Calculated properties

Within r2SCAN+U, monoclinic Ba3CuFe2O9 (space group C2/m) is found to have a minimum iron–oxygen bond distance d_min of 1.79 Å, a minimum copper–oxygen bond distance d_min of 1.93 Å and a minimum barium–oxygen bond distance d_min of 2.74 Å. Within r2SCAN+U, monoclinic ZnGe2VO6 (space group P21/c) is found to have a maximum spin moment within an atomic sphere of 2.23 μ_B and a stabilization energy of the best altermagnetic state over the best competing magnetic state of -0.6 meV per magnetic atom. K2VBr4F2 (space group I4/mmm) was studied in r2SCAN+U+rVV10, where its average on-site plus induced spin moment μs per V equals 1 μ_B. Ti3Ta3Pt2 (space group Pmm2) was studied in r2SCAN, where its shear modulus equals 110 GPa, its E equals 280 GPa, its Poisson's ratio equals 0.27, its density equals 13.5 g cm⁻³, its hydrostatic bulk modulus equals 207 GPa and its universal elastic anisotropy (AU) equals 0.30. triclinic Bi2O2(SO3) (space group P1) was studied in r2SCAN, where its me* at 41° from a equals 0.45 m_e, its effective mass of electrons (38° from the normal to the a–c plane) equals 0.80 m_e and its effective mass of electrons at an angle of 5° to the crystallographic c axis equals 5.2 m_e. tetragonal LaCoGe3 (space group I4mm) was studied in r2SCAN (remark: metallic, and in good metals electrons carry most of the heat), where its carrier thermal conductivity at 300 K according to the Wiedemann–Franz law equals 28 W/m·K, its ratio of bulk to shear moduli (K/G) equals 1.74, its longitudinal elastic wave velocity (vl) equals 4.95 km s⁻¹, its vt equals 2.83 km s⁻¹, its average sound velocity equals 3.14 km s⁻¹, its Debye temperature θD equals 353 K and its minimal lattice thermal conductivity (k_min) equals 0.84 W/m·K. orthorhombic Cs2AgI5 (space group Fmmm) was studied in r2SCAN+rVV10, where its average Bader volume of Cs equals 40.6 Å^3, its average Bader volume of Ag equals 28.2 Å^3 and its average Bader volume of I equals 51.0 Å^3. orthorhombic YAuSnS3 (space group Pnma) was studied in r2SCAN+SOC, where its VB spin splitting equals 0.00 meV, its valence-band spin-splitting coefficient α equals 0.00 eV Å, its magnitude of the conduction-band spin splitting equals 0.00 meV and its conduction band spin splitting parameter αc equals 0.00 eV Å.